Calculated properties

* Al at the coincidence interface of Ir(111) with Al-terminated α-Al2O3(0001), Γ = 1/0.77 atoms/nm², 3:1 interface supercell, twisted by 30°, Al2O3 lattice strained -1.1% and -1.1%: DFT-PBEsol (remark: the same calculation in r2SCAN missed its lab check; an idealized interface, with no sites tried inside the Al2O3; the cell's two interfaces act on each other across the thin layer) Δ(2γ_int) per solute atom in the Rice-Wang model, solute on the Ir fracture surface (negative = embrittling) 0.50 eV
* zirconium at the [1-10] tilt Σ11 (113) symmetric coincidence-site-lattice grain boundary in FCC Rh, one solute per 0.84 nm² of boundary area: RPBE (remark: only its sign in r2SCAN was checked against measurements) ΔW_sep per solute atom (Rice-Wang), solute at the most stable site of either fracture surface, negative for embrittlement -0.14 eV
* antimony impurity at the (10-12)[1-210] symmetric tilt boundary in hexagonal close-packed ruthenium, one solute per 0.69 nm² of boundary area: DFT-r2SCAN (remark: only its sign was checked against measurements) ΔW_sep per solute atom (Rice-Wang), solute at the most stable site of either fracture surface, negative for embrittlement -3.18 eV, change in ideal work of separation per area, solute in its most stable free-surface site on either side -0.74 J/m2
* Ni substituting for Al at the Σ3 (112)[1-10] symmetric tilt grain boundary in CsCl-type IrAl, one solute atom per 0.88 nm²: DFT-PBEsol (remark: not checked against measurements) ΔW_sep per solute atom (Rice-Wang), solute at the most stable site of either fracture surface, negative for embrittlement 0.96 eV
* Si substituting for Ni at the coincidence interface of NiAl(110) with Si-terminated 3C-SiC(111), Γ = 1/1.16 atoms/nm², 10:14 interface supercell, twisted by 10.9°, SiC lattice strained 1.4% and -0.6%: DFT-r2SCAN (remark: this method missed its lab check; an idealized interface, with no sites tried inside the SiC; includes a transfer of charge that parted faces wouldn't have) Δ(2γ_int) per solute atom in the Rice-Wang model, solute on the SiC fracture surface (negative = embrittling) -1.17 eV, solute-induced change in the work of separation per unit area, with the solute left on the SiC fracture surface -0.16 J/m2
* substitutional W_Si at the coincidence-site interface of C54-structure TiSi2(001) with bcc-Ta(110), 1 solute atom per 1.18 nm², 6:15 surface cell match, 10.7° rotation, Ta strained by 1.6% and 0.2%, a < b < c setting: DFT-PBEsol (remark: the same calculation in r2SCAN missed its lab check; an idealized interface, with no sites tried inside the Ta; the conductor would break within itself first) Δ(2γ_int) per solute atom in the Rice-Wang model, solute on the TiSi2 fracture surface (negative = embrittling) 0.42 eV
* Ni at the Σ3 (111)[1-10] symmetric tilt grain boundary in fcc Al, one solute atom per 0.83 nm²: DFT-PBEsol (remark: only its sign in r2SCAN was checked against measurements; may depend on the cell's size) ΔW_sep per solute atom (Rice-Wang), solute at the most stable site of either fracture surface, negative for embrittlement 0.04 eV
* Ge at the Mo(110)/TiN(001) coincidence interface, Γ = 1/0.84 atoms/nm², 12:10 interface supercell, twisted by 26.2°, TiN lattice strained -1.9% and -4.1%: DFT-r2SCAN (remark: this method missed its lab check; an idealized interface, with no sites tried inside the TiN; the fracture surfaces are metastable) Δ(2γ_int) per solute atom in the Rice-Wang model, solute on the TiN fracture surface (negative = embrittling) 1.84 eV, solute-induced change in the work of separation per unit area, with the solute left on the TiN fracture surface 0.35 J/m2
* Cu_Mo at the coincidence interface of tetragonal MoSi2(110) with wurtzite AlN(000-1) terminated by N, Γ = 1/0.71 atoms/nm², 4:9 interface supercell, twisted by 0.1°, AlN lattice strained -2.8% and -3.1%: RPBE (remark: the same calculation in r2SCAN missed its lab check; an idealized interface, with no sites tried inside the AlN; may depend strongly on the coverage; the conductor would break within itself first; the fracture surfaces are metastable) Δ(2γ_int) per solute atom in the Rice-Wang model, solute on the MoSi2 fracture surface (negative = embrittling) -1.96 eV
* S at the Σ5 (310)/[001] symmetric tilt GB in body-centred cubic W, one solute per 0.79 nm² of boundary area: DFT-r2SCAN (remark: only its sign was checked against measurements) ΔW_sep per solute atom (Rice-Wang), solute at the most stable site of either fracture surface, negative for embrittlement -3.20 eV, change in ideal work of separation per area, solute in its most stable free-surface site on either side -0.65 J/m2
* Ta-doped Σ7(111) twist grain boundary in fcc Cu, one solute per 1.16 nm² of boundary area: DFT-r2SCAN (remark: only its sign was checked against measurements) ΔW_sep per solute atom (Rice-Wang), solute at the most stable site of either fracture surface, negative for embrittlement 0.08 eV, change in ideal work of separation per area, solute in its most stable free-surface site on either side 0.01 J/m2
* Mo substituting for Si at the coincidence interface of C54 TiSi2(001) with Si-terminated 3C-SiC(111), one solute atom per 0.59 nm², matched at 3:7 surface cells, rotated by 10.7°, SiC strained by 1.6% and 1%, with a the shortest axis and c the longest: DFT-PBEsol (remark: the same calculation in r2SCAN missed its lab check; an idealized interface, with no sites tried inside the SiC) Δ(2γ_int) per solute atom in the Rice-Wang model, solute on the TiSi2 fracture surface (negative = embrittling) 0.66 eV